gas-phase reaction WEt6 → WEt5 + Et | a collision-limit estimate on ωB97M(2)//PBE0-D3(BJ) (remark: not checked against measurements) | upper bound on log10(k∞/s⁻¹) at 200 °C 6.0 | upper bound on log10(k∞/s⁻¹) at 300 °C 8.7 | upper bound on log10(k∞/s⁻¹) at 400 °C 10.6
Ga1 In1 O4 Zn1 in P2/m, sulfur replacing oxygen (S_O), cation-ordered structure, O site coordinated by 3 In + 1 Zn (mean distance 2.12 Å), total magnetic moment 0 μB for q = +4 and 1 μB for q = +3 | HSE (remark: it has rearranged away from the named sites; one charge is never the lowest (negative U); an unsure charge correction) | generalized coordinate change ΔQ, charge states +4/+3 5.99 amu^½ Å | max. atomic displacement, +4/+3 0.50 Å
D022 Al3Ti, D0_22 structure | RPBE (remark: not checked against measurements) | electron-phonon coupling constant λ 0.170 | λtr along the a axis 0.188 | transport electron-phonon coupling strength λtr for current along c 0.168 | logarithmic mean phonon energy, ω_log 28.7 meV
Si0.5Ge0.5(100)-(2×1) with the single dangling bond of every dimer atom passivated by H, band of the Si-H stretch of SiH bonded to two Ge and Si (one mode per cell) at the reacting site after the step Si-H* + Hf(NMe2)4 → Si-Hf(NMe2)3* + HNMe2, simulation cell of 1.2 nm² | r2SCAN+rVV10 (remark: not checked against measurements; this method's intensities are noisy on Si and Ge, and weak ones by twofold or more; one random arrangement of the alloy; the product may have lower forms) | out-of-plane IR intensity per cell 21 km/mol